First-principles data

## Fe2In in P-3m1
LDA+SOC results
DOS within ~0.2 eV of E_F: 0.609 states/eV per atom
maximum atom-resolved spin moment: 2.315 μ_B
max. abs. orbital moment on a single atom: 0.065 μ_B

## Mo4SSe3Te4 in Cm, +2.4% shear strain between [010] and [100]
r2SCAN+rVV10 results
mean nearest-neighbour distance: 2.564 angstrom
smallest first-neighbour distance of tellurium: 2.702 angstrom
d_max from Te to its first coordination shell: 2.735 angstrom

## Ag2BPd6 in Fm-3m
DFT-PBEsol results
mean atomic volume: 14 Å^3/atom

## Ti6Al2O in P-3m1
DFT-r2SCAN results
a-axis length: 5.783 angstrom
cell length c: 4.678 angstrom
crystal density: 4.378 g cm⁻³
mean nearest-neighbour distance: 2.259 angstrom

## Ga4Te2SeS in R3m
HSE06+D3(BJ) results
remark: without LO-TO splitting
highest Γ-point phonon frequency: 315 1/cm

## CoCu in P-3m1
DFT-PBEsol results
frequency of the lowest Γ-point optical mode (negative values denote imaginary frequencies): 69.11 1/cm

## sodium trichloride (NaCl3) in R-3m, +0.5% uniaxial strain along [1-100]
DFT-r2SCAN results
remark: doubtful: the cells may differ in a second way, such as a distortion that only some of them made, so their differences needn't come from the stated change
average electron effective mass: 0.70 m_0

## Al2Ga3N4Sb in Cm, +1% biaxial strain in the (001) plane
SG4 results
DOS within ~0.2 eV of E_F: 0.164 states/eV per atom

## Ti6RhPd in Pm-3, on the lattice of V6RhPd
DFT-PBEsol results
Voigt–Reuss–Hill shear modulus: 55.86 GPa
polycrystalline Young's modulus (Hill): 156.9 GPa
elastic stiffness coefficient c11: 373.3 GPa
elastic stiffness coefficient c12: 223.7 GPa
elastic stiffness coefficient c44: 45.87 GPa
Poisson's ratio from the Hill-averaged bulk and shear moduli: 0.404

## Al3InLa4Zn4 in Pm, -0.75% uniaxial strain along [100]
DFT-r2SCAN results
theoretical band-gap energy: 0.0 eV

## ThCuPO in P4/nmm, -2% biaxial strain in the (110) plane
DFT-PBEsol results
DOS within ~0.2 eV of E_F: 0.057 states/eV per atom
energy difference ΔE with respect to the unstrained lattice: 10.68 meV atom⁻¹
average in-plane stress (tensile positive): -5.618 GPa

## NNbOZn in P4/nmm
BEEF-vdW results
formation enthalpy: -0.6 eV/atom

## tantalum monoboride (TaB) in Pnma
DFT-HSE06 results
Debye temperature Θ_D from the average sound velocity: 598.1 K

## CdHgTe4Zn2 in Pm
DFT-HSE06 results
average electron effective mass: 0.09 m_0

## TiMn2Se6 in P-3m1, at 4 GPa
HSE12 results
total magnetic moment per atom: 0.7 μ_B/atom

## BaO3Tl in Pm-3m
optB88-vdW results
mean atomic volume: 17 Å^3/atom

## rhombohedral Lu6MoO12 in R-3
DFT-PBEsol results
bulk modulus K: 160 GPa

## KNiO6I in P312, +2.4% uniaxial strain along [0001], other dimensions held
DFT-r2SCAN results
photon energy at which the absorption coefficient reaches 10 μm⁻¹: 1.927 eV
reflectivity at 589 nm: 30.48 %
n at 589 nm: 3.083
k at 589 nm: 1.033
n at 193 nm: 1.226
k at 193 nm: 0.617

## Fr2Sb3 in Fmmm
B3PW91 results
remark: doubtful
theoretical band-gap energy: 1.0 eV

## FeAu in P4/mmm
DFT-r2SCAN results
bulk modulus K: 159 GPa

## C5H13Cl3N2Zn in P21
rVV10 results
average electron effective mass: 1.15 m_0

## CoGa6La in P4/mmm
BEEF-vdW results
elastic stiffness coefficient c33: 126.8 GPa
elastic stiffness coefficient c44: 38.08 GPa
Poisson's ratio from the Hill-averaged bulk and shear moduli: 0.277
v_L (polycrystal): 4.357 km/s
v_t (polycrystal): 2.421 km/s
Debye temperature Θ_D from the average sound velocity: 302.5 K

## CdMg4Se3Te2 in Cm
HISS results
theoretical band-gap energy: 2.8 eV

## Cu2TiZn in P4/mmm
DFT-PBEsol results
remark: without LO-TO splitting
highest Γ-point phonon frequency: 258 1/cm